Simulation summary

* Cs$_2$P$_3$ [Fmmm], (111)-oriented surface, outermost layer Cs, subsurface P, Cs and P: r²SCAN+rVV10 surface energy 0.22 J/m²
* Sc4IrZnGa2 [R-3m], (11-20) surface, ending in Sc4IrZnGa2 over Sc4IrZnGa2: DFT (r2SCAN) surface energy 1.33 J/m²
* Sc$_2$SrO$_4$ [Cmcm], (100)-oriented surface, outermost layer Sc2SrO4, subsurface Sc2SrO4: DFT (r2SCAN) surface energy 1.47 J/m²
* Ag$_3$RuSc$_2$ [P4/mmm], (100)-oriented surface, outermost layer a half-occupied layer of Sc$_2$Ag, subsurface RuAg$_2$: DFT (r2SCAN) surface energy 1.60 J/m²
* Ba$_3$TeS$_2$ [P-3m1], (10-12)-oriented surface, outermost layer Ba$_3$TeS$_2$, subsurface Ba$_3$TeS$_2$: r²SCAN+rVV10 surface energy 0.42 J/m²
* Ni$_3$Ba$_2$O$_8$ [C2/m], (110)-oriented surface, outermost layer O, subsurface O and Ba: r²SCAN+U surface energy 0.65 J/m²
* Cu$_2$SrO$_3$ [Cmmm], (110)-oriented surface, outermost layer a half-occupied layer of Sr, subsurface O: DFT (r2SCAN) surface energy 1.28 J/m²
* Ir$_2$Ru [P-3m1], (01-11)-oriented surface, outermost layer Ir2Ru, subsurface Ir2Ru: DFT (r2SCAN) surface energy 2.60 J/m²
* Pd$_5$Co [Cmmm], (010)-oriented surface, outermost layer 2 Pd, subsurface CoPd: DFT (r2SCAN) surface energy 1.64 J/m²
* beta-GaLiO$_2$, (010)-oriented surface, outermost layer GaLiO2, subsurface GaLiO2: DFT (r2SCAN) surface energy 1.47 J/m²
* U$_2$KSe$_6$ [Immm], (011)-oriented surface, outermost layer Se, subsurface U: r²SCAN+rVV10 surface energy 0.55 J/m²
* Ag$_2$SiS$_3$ [P2$_1$/c], (100)-oriented surface, outermost layer Ag, subsurface S: DFT (r2SCAN) surface energy 0.31 J/m²
* SbSiTe3 [R-3], (0001) surface, ending in 3 Te over Si: r²SCAN+rVV10 surface energy 0.14 J/m²
* YTlTe$_2$ [R-3m], (01-12)-oriented surface, outermost layer Te, subsurface TlY: r²SCAN+rVV10 surface energy 0.61 J/m²
* PdSO$_4$ [C2/c], (001)-oriented surface, outermost layer a half-occupied layer of Pd, subsurface O: DFT (r2SCAN) surface energy 0.56 J/m²
* Y2Pt2In [P4/mbm], (100) surface, ending in half a plane of In over Pt: DFT (r2SCAN) surface energy 1.29 J/m²
* rock-salt AgCl [Fm-3m], (100)-oriented surface, outermost layer AgCl, subsurface AgCl: DFT (r2SCAN) surface energy 0.21 J/m²
* Bi2(SO4)3 [C2/c], (100) surface, ending in O over O: DFT (r2SCAN) surface energy 0.42 J/m²
* Ruddlesden–Popper Ti$_2$Sr$_3$O$_7$ [I4/mmm], (101)-oriented surface, outermost layer a half-occupied layer of Sr, subsurface O, Sr and O: DFT (r2SCAN) surface energy 1.17 J/m²
* SnZnF$_6$ [R-3], (0001)-oriented surface, outermost layer a half-occupied layer of Zn, subsurface 3 F: DFT (r2SCAN) surface energy 0.70 J/m²
* ZnBeSe2 [Cm], (010) surface, ending in ZnBeSe2 over ZnBeSe2: DFT (r2SCAN) surface energy 0.45 J/m²
* HgCdTe2 [Cm], (010) surface, ending in HgCdTe2 over HgCdTe2: r²SCAN+rVV10 surface energy 0.31 J/m²
* AlMnLa$_3$S$_7$ [P6$_3$], (10-10)-oriented surface, outermost layer a half-occupied layer of Mn, subsurface S: DFT (r2SCAN) surface energy 0.76 J/m²
* Mg2RuH6 [Fm-3m], (110) surface, ending in half a plane of H over Mg2RuH2: DFT (r2SCAN) surface energy 0.81 J/m²
* FeC6H2O4N2·2H2O [P-1], (100) surface, ending in H (out of H2O) over HO (out of H2O) and O: r²SCAN+rVV10 surface energy 0.24 J/m²
* PdNbKTe$_3$ [P2$_1$/m], (001)-oriented surface, outermost layer Te, subsurface Te and Nb: r²SCAN+rVV10 surface energy 0.39 J/m²
* Sn$_2$AuLa$_2$ [C2/m], (001)-oriented surface, outermost layer Sn, subsurface Au: DFT (r2SCAN) surface energy 0.78 J/m²
* L12 Pt$_3$Fe [Pm-3m], (110)-oriented surface, outermost layer a half-occupied layer of FePt, subsurface 2 Pt: DFT (r2SCAN) surface energy 2.24 J/m²
* NiCa$_4$O$_6$ [R-3c], (01-12)-oriented surface, outermost layer a half-occupied layer of Ca, subsurface O: r²SCAN+U surface energy 1.58 J/m²
* Tb7FeI12 [R-3], (10-10) surface, ending in I over I, I, Tb, I, Tb, I, I, Tb and TbFe: r²SCAN+rVV10 surface energy 0.25 J/m²
* Mg4VN4 [P-1], (221) surface, ending in N over MgVN: DFT (r2SCAN) surface energy 0.87 J/m²
* YLa$_2$Si$_2$ [P4/mbm], (100)-oriented surface, outermost layer La, subsurface Si: DFT (r2SCAN) surface energy 1.12 J/m²